With HSE06-D3(BJ)//r2SCAN+rVV10, we obtain for the reaction SiH3CH3(g) → SiH2CH3* + H* (dissociative adsorption) at two neighbouring atoms of a step's edge (bare C and bare C) on stepped 4H-SiC(0001) surface with bilayer steps, H-terminated except at the reaction site (2.62 nm² cell) (remark: not checked against measurements) an adsorption energy before reaction (negative if bound) of -0.39 eV and a reaction energy (from the separated reactants to the product) of -4.21 eV.
Calculations on the etch step *Mg + *OH + HF(g) → *Mg-F + H2O(g) (HF turning OH into H2O) on hydroxylated MgO(111) (13.1 bridging OH nm⁻²) (0.91 nm² cell) with RPBE//r2SCAN+rVV10 (remark: not checked against measurements) yield an adsorption energy before reaction (negative if bound) of -0.55 eV, a reaction energy (from the separated reactants to the separated products) of -1.05 eV, a reaction energy (from the separated reactants to the adsorbed products, before desorption) of -1.33 eV and a desorption energy of the gaseous product of 0.28 eV.
With RPBE//r2SCAN+rVV10, we obtain for the etch step NF3(g) → 2 F (each on 1 Ti) + NF (on 1 O), with the surface's Ti-O and Ti-O parted (NF3 breaking its N-F bond) on clean (001) surface of anatase TiO2 (1.28 nm² cell) (remark: not checked against measurements; the surface is metastable, as it has a lower form) an adsorption energy before reaction (negative if bound) of 0.23 eV and a reaction energy (from the separated reactants to the product) of -4.46 eV.
With rev-vdW-DF2//r2SCAN+rVV10, we obtain for the etch step CH3F(g) → CH3 (on 1 As) + F (on 1 In) (CH3F breaking its C-F bond) on pristine InAs(110) (1.57 nm² cell) (remark: not checked against measurements) an adsorption energy before reaction (negative if bound) of -0.35 eV and a reaction energy (from the separated reactants to the product) of -1.11 eV.
With rev-vdW-DF2//r2SCAN+rVV10, we obtain for the etch step (*O)2SiF2 + H2O(g) → (*O)SiF2(OH) + *OH (H2O breaking the Si-O back bond; once the site has reacted with 1 HF) on α-cristobalite SiO2(101) with 4.9 NH2 per nm² (1.63 nm² cell) (remark: not checked against measurements; the surface is metastable, as it has a lower form) an adsorption energy before reaction (negative if bound) of -0.44 eV, a reaction energy (from the separated reactants to the product) of 0.10 eV and a reaction energy (from the separated reactants to the product, at the best site found) of -0.37 eV.
With ωB97M-V//r2SCAN+rVV10 with a CCSD(T) cluster correction, we obtain for the reaction O-H* + AlMe3 → O-AlMe2* + CH4 (first ligand exchange) on Ge(100)-(2×1):OH,H with one OH and one H per dimer and the OH groups aligned along one side of the row (1.28 nm² cell) (remark: not checked against measurements) an adsorption energy before reaction (negative if bound) of -1.51 eV, a reaction energy (from the separated reactants to the separated products) of -2.52 eV, a reaction energy (from the separated reactants to the adsorbed products, before desorption) of -2.75 eV and a desorption energy of the gaseous product of 0.23 eV.
Calculations on the etch step (*N)2(*NH)Si(SH) + HCl(g) → (*N)2(*NH)SiCl + H2S(g) (HCl replacing SH) on NH2/NH-terminated β-Si3N4(0001) (6.0 NH2/nm², 6.0 NH/nm²) (1.50 nm² cell) with rev-vdW-DF2//r2SCAN+rVV10 (remark: not checked against measurements; a proton is already shared or passed in the adsorbed state) yield an adsorption energy before reaction (negative if bound) of -0.91 eV.
Calculations on the etch step F2(g) → F (on the site's neighbour Si) + F (on the site's own Si), with the surface's Si-Si parted (the first reaction of F2 near the Si-Si back bond of (*Si)(*SiH)SiF2; once the site has reacted with 1 HF) on Si(110), with one H on each top Si atom (1.25 nm² cell) with rev-vdW-DF2//r2SCAN+rVV10 (remark: not checked against measurements) yield an adsorption energy before reaction (negative if bound) of -0.10 eV and a reaction energy (from the separated reactants to the product) of -7.10 eV.
With r2SCAN+rVV10, we obtain for the reaction O-H* + SiH(NMe2)3 → O-SiH(NMe2)2* + HNMe2 (first ligand exchange) on hydroxylated α-Al2O3(0001), with 5.1 terminal OH and 5.1 bridging OH per nm² (1.37 nm² cell) (remark: not checked against measurements) an adsorption energy before reaction (negative if bound) of -1.10 eV, a reaction energy (from the separated reactants to the separated products) of -1.17 eV, a reaction energy (from the separated reactants to the separated products, at the best site found) of -1.28 eV, a reaction energy (from the separated reactants to the adsorbed products, before desorption) of -1.60 eV and a desorption energy of the gaseous product of 0.43 eV.
Calculations on the ligand transfer F* + BF2Cl → Cl* + BF3, which hands Cl to a top La atom (originally bonded to 9 F) on LaF3 (0001) surface (1.33 nm² cell) with r2SCAN+rVV10 (remark: not checked against measurements) yield an adsorption energy before reaction (negative if bound) of -1.38 eV, a reaction energy (from the separated reactants to the separated products) of -0.80 eV, a reaction energy (from the separated reactants to the adsorbed products, before desorption) of -1.27 eV and a desorption energy of the gaseous product of 0.48 eV.
With rev-vdW-DF2//r2SCAN+rVV10, we obtain for the ligand transfer Cl* + CF3COOH → CF3COO* + HCl, which hands CF3COO to a top Co atom (originally bonded to 5 Cl) on CoCl2(10-14) (1.49 nm² cell) (remark: not checked against measurements) an adsorption energy before reaction (negative if bound) of -0.71 eV, a reaction energy (from the separated reactants to the separated products) of 0.25 eV, a reaction energy (from the separated reactants to the adsorbed products, before desorption) of 0.06 eV, a desorption energy of the gaseous product of 0.19 eV and a reaction energy (from the separated reactants to the separated products, in the surface's lowest form found) of 0.24 eV.
Calculations on the reaction ZnEt2 → ZnEt* + Et* (dissociative adsorption) on single-layer h-BN (1.35 nm² cell) with HSE06-D3(BJ)//r2SCAN+rVV10 (remark: not checked against measurements) yield an adsorption energy before reaction (negative if bound) of -0.52 eV and a reaction energy (from the separated reactants to the product) of 0.86 eV.
Calculations on the reaction SiH3CH3(g) → SiH2CH3* + H* (dissociative adsorption) at the two atoms of one dimer (bare Ge and bare Ge) on clean Si(001)-2×1, with its top two layers of Ge (2.36 nm² cell) with HSE06-D3(BJ)//r2SCAN+rVV10 (remark: not checked against measurements) yield an adsorption energy before reaction (negative if bound) of -0.58 eV and a reaction energy (from the separated reactants to the product) of -1.69 eV.
Calculations on the ligand transfer F* + Hhfac → hfac* + HF, which hands hfac to a top Al atom (originally bonded to 4 F and 2 O) on amorphous AlOF (1.39 nm² cell) with ωB97M-V//r2SCAN+rVV10 (remark: not checked against measurements; one site of one small amorphous model; the starting site has a lower form) yield an adsorption energy before reaction (negative if bound) of -1.48 eV and a reaction energy (from the separated reactants to the separated products) of -0.13 eV.
With ωB97M-V//r2SCAN+rVV10, we obtain for the ligand transfer F* + Hhfac → hfac* + HF, which hands hfac to a top Sn atom (originally bonded to 6 F) on SnF4 (001) surface (1.65 nm² cell) (remark: not checked against measurements) an adsorption energy before reaction (negative if bound) of -0.64 eV, a reaction energy (from the separated reactants to the separated products) of -0.04 eV, a reaction energy (from the separated reactants to the adsorbed products, before desorption) of -0.11 eV and a desorption energy of the gaseous product of 0.07 eV.
Calculations on the reaction SiH3CH3(g) → SiH3* + CH3* (dissociative adsorption; SiH3 goes to the Sn atom and CH3 to the Ge atom) at neighbouring atoms of two dimers in one row (bare Ge and bare Sn) on otherwise H-passivated Ge(001)-2×1 surface (2.56 nm² cell) with RPBE//r2SCAN+rVV10 (remark: not checked against measurements) yield an adsorption energy before reaction (negative if bound) of 0.17 eV and a reaction energy (from the separated reactants to the product) of -0.68 eV.
Calculations on the ligand transfer F* + HCOOH → HCOO* + HF, which hands HCOO to a top Hf atom (originally bonded to 6 F) on amorphous HfF4 (a-HfF4) (1.39 nm² cell) with HSE06-D3(BJ)//r2SCAN+rVV10 (remark: not checked against measurements; one site of one small amorphous model) yield an adsorption energy before reaction (negative if bound) of -1.49 eV, a reaction energy (from the separated reactants to the separated products) of -0.21 eV, a reaction energy (from the separated reactants to the adsorbed products, before desorption) of -0.52 eV, a desorption energy of the gaseous product of 0.31 eV and a reaction energy (from the separated reactants to the separated products, in the surface's lowest form found) of -0.33 eV.
With rev-vdW-DF2//r2SCAN+rVV10, we obtain for the ligand transfer F* + Htfac → tfac* + HF (tfac = trifluoroacetylacetonate), which hands tfac to a top Li atom (originally bonded to 5 F) on LiF (100) surface (1.18 nm² cell) (remark: not checked against measurements) an adsorption energy before reaction (negative if bound) of -0.51 eV and a reaction energy (from the separated reactants to the adsorbed products, before desorption) of 1.17 eV.
Calculations on the ligand transfer F* + CCl4 → Cl* + CFCl3, which hands Cl to a top Al atom (originally bonded to 5 F) on α-AlF3(01-12) at its fivefold site (1.92 nm² cell) with RPBE//r2SCAN+rVV10 (remark: not checked against measurements) yield an adsorption energy before reaction (negative if bound) of 0.39 eV and a reaction energy (from the separated reactants to the adsorbed products, before desorption) of 1.10 eV.
With RPBE//r2SCAN+rVV10, we obtain for the ligand transfer Cl* + Zn(CH3)2 → CH3* + ZnCl(CH3), which hands CH3 to a top Mg atom (originally bonded to 5 Cl) on MgCl2 (10-14) surface (1.56 nm² cell) (remark: not checked against measurements) an adsorption energy before reaction (negative if bound) of 0.36 eV and a reaction energy (from the separated reactants to the separated products) of 1.05 eV.
Calculations on the reaction AlCH3(g) + H* → AlH(CH3)* (insertion in a surface bond) at a surface N atom on InN(000-1) with adsorbed H (H on three top atoms in four, 1.30 nm² cell) with HSE06-D3(BJ)//r2SCAN+rVV10 (remark: not checked against measurements) yield an adsorption energy before reaction (negative if bound) of -2.70 eV and a reaction energy (from the separated reactants to the product) of -2.81 eV.
With rev-vdW-DF2//r2SCAN+rVV10, we obtain for the reaction O-H* + Sn(NMe2)4 → O-Sn(NMe2)3* + HNMe2 (first ligand exchange) on hydroxylated β-Ga2O3(010) facet with 5.8 terminal OH and 5.8 bridging OH per square nanometre (1.37 nm² cell) (remark: not checked against measurements) an adsorption energy before reaction (negative if bound) of -1.34 eV, a reaction energy (from the separated reactants to the separated products) of -1.10 eV, a reaction energy (from the separated reactants to the separated products, at the best site found) of -1.90 eV, a reaction energy (from the separated reactants to the adsorbed products, before desorption) of -1.63 eV and a desorption energy of the gaseous product of 0.53 eV.
With HSE06-D3(BJ)//r2SCAN+rVV10, we obtain for the etch step *Zr + *OH + HBr(g) → *Zr-Br + H2O(g) (HBr turning OH into H2O; once the site has reacted with 1 HBr) on bare m-ZrO2(001) (1.07 nm² cell) (remark: not checked against measurements; the surface is metastable, as it has a lower form) an adsorption energy before reaction (negative if bound) of -0.55 eV.
Calculations on the reaction Ti(NMe2)4 → Ti(NMe2)3* + NMe2* (dissociative adsorption) on InP(110) clean surface (1.47 nm² cell) with HSE06-D3(BJ)//r2SCAN+rVV10 (remark: not checked against measurements) yield an adsorption energy before reaction (negative if bound) of -1.75 eV, a reaction energy (from the separated reactants to the product) of -1.37 eV and a reaction energy (from the separated reactants to the product, at the best site found) of -1.41 eV.
With RPBE//r2SCAN+rVV10, we obtain for the reaction O-H* + SiH(NMe2)3 → O-SiH(NMe2)2* + HNMe2 (first ligand exchange) on hydroxylated wurtzite ZnO(10-10), with 3.0 terminal OH, 3.0 bridging OH and 3.0 H2O per nm² (1.34 nm² cell) (remark: not checked against measurements) an adsorption energy before reaction (negative if bound) of 0.47 eV, a reaction energy (from the separated reactants to the separated products) of 0.23 eV and a reaction energy (from the separated reactants to the separated products, at the best site found) of -0.20 eV.
Calculations on the etch step *HfBr + HBr(g) → *HfBr-Br + H (on 1 O), where Br is shared with Hf (HBr splitting its H-Br bond; once the site has reacted with 1 HBr) on clean monoclinic HfO2(001) surface (1.06 nm² cell) with RPBE//r2SCAN+rVV10 (remark: not checked against measurements; the surface is metastable, as it has a lower form) yield an adsorption energy before reaction (negative if bound) of 0.07 eV and a reaction energy (from the separated reactants to the product) of -0.01 eV.
Calculations on the reaction O-H* + Ti(NMe2)4 → O-Ti(NMe2)3* + HNMe2 (first ligand exchange) on GaN(0001), with OH on three in four of the top Ga atoms and H2O on the rest (1.05 nm² cell) with RPBE//r2SCAN+rVV10 (remark: not checked against measurements; the polar slab has an unscreened field) yield an adsorption energy before reaction (negative if bound) of 0.69 eV.
With RPBE//r2SCAN+rVV10, we obtain for the reaction N2H4 → NHNH2* + H* (dissociative adsorption) on bare Cu(111) surface (0.88 nm² cell) (remark: not checked against measurements) an adsorption energy before reaction (negative if bound) of 0.04 eV and a reaction energy (from the separated reactants to the product) of 0.37 eV.
Calculations on the reaction O-H* + Si2Cl6 → O-Si(SiCl3)Cl2* + HCl (first ligand exchange; SiCl3 = trichlorosilyl) on AlN(10-10) with OH on every surface Al and H on every surface N, one per atom (0.93 nm² cell) with ωB97M-V//r2SCAN+rVV10 (remark: not checked against measurements) yield an adsorption energy before reaction (negative if bound) of -0.77 eV, a reaction energy (from the separated reactants to the separated products) of -0.94 eV, a reaction energy (from the separated reactants to the separated products, at the best site found) of -1.09 eV, a reaction energy (from the separated reactants to the adsorbed products, before desorption) of -1.03 eV and a desorption energy of the gaseous product of 0.09 eV.
Calculations on the ligand transfer F* + Sn(acac)2 → acac* + SnF(acac), which hands acac to a top Ca atom (originally bonded to 7 F) on CaF2 (111) surface (1.52 nm² cell) with HSE06-D3(BJ)//r2SCAN+rVV10 (remark: not checked against measurements) yield an adsorption energy before reaction (negative if bound) of -1.25 eV, a reaction energy (from the separated reactants to the separated products) of 0.10 eV, a reaction energy (from the separated reactants to the adsorbed products, before desorption) of -1.31 eV and a desorption energy of the gaseous product of 1.41 eV.
Calculations on the reaction O-SnMe3* + H2O → O-SnMe2(OH)* + CH4 (co-reactant's ligand exchange; following O-H* + SnMe4 → O-SnMe3* + CH4; the grafted Sn is bonded to one O of the surface) on bixbyite In2O3(111) ALD starting surface with 3.4 bridging hydroxyls (OH) per nm² (1.78 nm² cell) with rev-vdW-DF2//r2SCAN+rVV10 (remark: not checked against measurements) yield an adsorption energy before reaction (negative if bound) of -0.90 eV, a reaction energy (from the separated reactants to the separated products) of -0.70 eV, a reaction energy (from the separated reactants to the separated products, at the best site found) of -0.99 eV, a reaction energy (from the separated reactants to the adsorbed products, before desorption) of -0.93 eV and a desorption energy of the gaseous product of 0.23 eV.
With r2SCAN+rVV10, we obtain for the etch step HF(g) → F (on 1 Ta) + H (on 1 C) (HF breaking its H-F bond) on clean TaC(100) surface (1.29 nm² cell) (remark: not checked against measurements) an adsorption energy before reaction (negative if bound) of -0.55 eV and a reaction energy (from the separated reactants to the product) of -1.42 eV.